Computed values

- AgCu (space group R-3m, No. 166): PET-OMAD-S (machine-learned potential) lowest optical phonon at the zone centre (negative if imaginary) 104.7 cm⁻¹
- ordered In0.5Ga0.5Se (space group P-3m1, No. 164), -1.2% biaxial strain in the (0001) plane: DFT (LDA) calculated widest gap near the Fermi level 0.506 eV, calculated gap between filled and empty levels 0.506 eV
- ordered GaTe0.75Se0.25 (space group P-3m1, No. 164), Sb_Te (site 3 of 3), sublattice concentration 1/18: DFT (LDA) (remark: doubtful: it includes the strain energy of another functional's geometry) substitution energy 0.98 eV
- LiAg3 (space group P63/mmc, No. 194), (10-10) surface plane, d_slab = 9.8 Å: DFT (PBEsol) mean distance to the nearest neighbour 2.754 Å, distance between the film's outermost nuclei 7.957 Å, shortest distance between two atoms 2.701 Å
- Al5P3N2 (space group R3m, No. 160), (11-20) surface plane, d_slab = 5.4 Å: DFT (PBE) ionization energy 5.31 eV
- magnesium chloride (MgCl2) (space group Pna21, No. 33): SevenNet-l3i5 (machine-learned potential) formation energy -1.82 eV/atom; vs experiment: MgCl2 (chloromagnesite, R-3m): formation enthalpy -641.62 kJ/mol (298 K)
- In3PAsSb (space group Imm2), (100) surface, 6.6 Å film: DFT (PBE) calculated smallest direct gap 0.584 eV
- SnGe3Se2Te2 (space group Pm, No. 6): PBE0@PBE calculated widest gap near the Fermi level 1.036 eV, calculated gap between filled and empty levels 1.036 eV
- Ta3Nb2VN6 (space group P3, No. 143), neutral Va_Nb (6-fold site), supercell of 36 atoms: DFT (PBEsol) density of states within about 0.4 eV of the Fermi level 0.251 states/eV per atom
- RuCu2Al6 (space group P-3m1): WC density of states within about 0.4 eV of the Fermi level 0.389 states/eV per atom
- Zn2PBr (space group P3m1, No. 156), 2D sheet, layer count 1: PBE+D3(BJ) cleavage energy 0.30 J/m2
- dicobalt phosphide (Co2P) (space group I4/mmm, No. 139), neutral Va_P, 24-atom supercell at +1.5% (001) epitaxial strain: DFT (PBEsol) mean outward shift of the defect site's first shell of neighbours -0.059 Å, largest shift of a host atom 0.059 Å